Simulation summary

Compound & System & Theory & Remark & Result \\
\hline
indium zinc oxide (amorphous, 1 In per 3 Zn) & In atom (with a share of the trapped electrons; neighbours O at 2.14, 2.19 and 2.22 Å; nearest metal In at 2.86 Å; 1.79 Å from the defect) at an O vacancy (charge 0; the missing O was bonded to 3 In and 1 Zn; nearest metals In at 1.8 Å, In at 2.0 Å, Zn at 2.5 Å, In at 2.7 Å and In at 3.5 Å) & HSE06 ΔSCF on r2SCAN geometries & not checked against measurements; a learned potential made the glass; it may ionize in a larger cell & ΔBE(In 3d) relative to the In mean in the defect-free film -0.58 eV \\
SiHI$_2$ adsorbed on a Co/Si-terminated CoSi(100) slab already carrying 0.6 iPr-dad per nm² & 1.56 nm² cell, iPr-dad: 1,4-diisopropyl-1,4-diazabutadiene & r2SCAN+rVV10//rev-vdW-DF2 & the same calculation in rev-vdW-DF2 missed its lab check on clean surfaces; an adsorbed state may be short-lived; the slab's lower magnetic state isn't used; the clean surface's cell may differ in width & shift in adsorption energy vs. the clean surface (positive if weaker) 0.04 eV \\